First-principles data

[MS-B86bl] ZrCuP2 (P4/nmm): computed band gap = 0.0 eV
[hybrid DFT (HSE06)] Sr2Ca2AsBiO (I4mm): computed band gap = 1.6 eV
[hybrid DFT (HSE06)] potassium bifluoride (KHF2) (R-3m): computed band gap = 8.7 eV
[hybrid DFT (HSE06)] Cu3Bi2YO6 (C2/m): computed band gap = 2.8 eV
[DFT (r2SCAN)] V3Cr5 (P4/mmm): computed band gap = 0.0 eV
[HSE06+D3] C4H5NO3 (P212121), external pressure of 2 GPa: computed band gap = 5.8 eV
[GW (G0W0@r²SCAN)] C10H4Cl2N2S (P-1), at 6 GPa: computed band gap = 2.5 eV
[SG4] In3VTi4 (I4/mmm), uniaxial strain ∥ [100]: +2%: computed band gap = 0.0 eV
[AM05] Hg2Sn2STe3 (Pmmm): computed band gap = 0.0 eV
[hybrid DFT (HSE06)] Ni5Ru4 (I4/mmm), in the Ru4Ir5 lattice: computed band gap = 0.0 eV
[hybrid DFT (HSE06)] thortveitite-type scandium pyrogermanate (C2/m), external pressure of 3 GPa: computed band gap = 6.5 eV
[DFT (PBEsol)] HfSiO4 (Cmmm), on the lattice of TiSiO4 (remark: doubtful): computed band gap = 1.7 eV; vs experiment: unstrained HfSiO4 (amorphous): band gap 6.0 eV
[hybrid DFT (HSE06)] La2SeH4 (R-3m): computed band gap = 2.9 eV
[hybrid DFT (HSE06)] Mg4SnTe4Se (Cm): computed band gap = 2.0 eV
[DFT (PBEsol)] VAg3NaTe4 (P-43m): computed band gap = 0.0 eV
[hybrid DFT (HSE06)] Sc4P3S (Cmmm): computed band gap = 0.0 eV